Calculated properties

LDA predicts that BeZn3O4 (space group I-42m) has a heat of formation of -2.0 eV/atom.

r2SCAN gives RbLi2O3 (space group Imm2) a heat of formation of -1.3 eV/atom.

PET-OMat-S (machine-learned potential) gives Mg2STe (space group P3m1) a heat of formation of -1.1 eV/atom.

rVV10 gives V4C3 (space group C2/m) (remark: doubtful: it includes the strain energy of another functional's geometry) a heat of formation of -0.4 eV/atom.

TM predicts that K2PtSe2 (space group Cmc2_1) (remark: doubtful: it includes the strain energy of another functional's geometry) has a heat of formation of -0.9 eV/atom.

r2SCAN gives RuRh4Al5 (space group P4/m) a heat of formation of -1.1 eV/atom.

r2SCAN predicts that Pt2CuAl3 (space group P-3m1) has a heat of formation of -0.8 eV/atom.

LDA gives BaMgHfSe4 (space group P4/nbm) (remark: doubtful: it includes the strain energy of another functional's geometry) a heat of formation of -1.4 eV/atom.

PET-MAD-S 1.6 (machine-learned potential) gives Na2MgHgF6 (space group R3) a heat of formation of -2.8 eV/atom.

r2SCAN predicts that TiNbW2N4 (space group Pmm2) has a heat of formation of -0.9 eV/atom.

HSE06 gives Ni3S (space group Cmcm) (remark: doubtful: it relaxed to a cell whose proportions differ from the given one's by over 8%) a heat of formation of -0.2 eV/atom.

r²SCAN+rVV10 predicts that NbTeSe4 (space group C2/c) (remark: doubtful: it includes the strain energy of another functional's geometry) has a heat of formation of -0.4 eV/atom.

PBEsol predicts that CoPt5 (space group P-62m) has a heat of formation of 0.0 eV/atom.

r²SCAN+rVV10 predicts that IrCoCuAl (space group F-43m) has a heat of formation of -0.3 eV/atom.

PBEsol predicts that Nb2CuC MAX phase has a heat of formation of -0.2 eV/atom.

HSE06 gives MnSnBr6 (space group R-3) a heat of formation of -0.9 eV/atom.

optB88-vdW predicts that CdHg3SeTe3 (space group R3m) (remark: doubtful: it includes the strain energy of another functional's geometry) has a heat of formation of -0.2 eV/atom.

LAK gives NiAuSn (space group I4/mmm) (remark: doubtful: it includes the strain energy of another functional's geometry) a heat of formation of 0.1 eV/atom.

rev-vdW-DF2 gives LaZnGa (space group Ima2) (remark: doubtful: it includes the strain energy of another functional's geometry) a heat of formation of -0.6 eV/atom.

r²SCAN+D3(BJ)-ATM gives SrCu2Zn (space group R-3m) a heat of formation of -0.1 eV/atom.

LDA predicts that CsZn4P2As (space group P4/mmm) (remark: doubtful: it includes the strain energy of another functional's geometry) has a heat of formation of -0.3 eV/atom.

PBEsol+D3 predicts that LiK2AgO2 (space group I4/mmm) (remark: doubtful: it includes the strain energy of another functional's geometry) has a heat of formation of -1.1 eV/atom.

HSE06 predicts that Zr6InGa2N3 (space group C2/m) has a heat of formation of -1.2 eV/atom.

r²SCAN+rVV10 predicts that Y3Pt2Zn (space group P4/mmm) has a heat of formation of -1.0 eV/atom.

r2SCAN gives MnRu2Al (space group R-3m) a heat of formation of -0.5 eV/atom.

r2SCAN gives InGa5B2N8 (space group R3m) a heat of formation of -0.4 eV/atom.

BEEF-vdW gives Ga3Al4P6Sb (space group R3m) (remark: doubtful: it includes the strain energy of another functional's geometry) a heat of formation of -0.5 eV/atom.

MS0 gives ScHfTi2N4 (space group P2/m) a heat of formation of -1.9 eV/atom.

HSE06 predicts that spinel Fe2PbO4 (remark: not the ground state) has a heat of formation of -1.4 eV/atom.

LDA gives Hf3SeS4Te (space group P1) (remark: doubtful: it includes the strain energy of another functional's geometry) a heat of formation of -1.5 eV/atom.

SCAN gives SrAu5 (space group P6/mmm) a heat of formation of -0.5 eV/atom.

PET-OMat-S (machine-learned potential) gives NbAu (space group Pmma) a heat of formation of -0.1 eV/atom.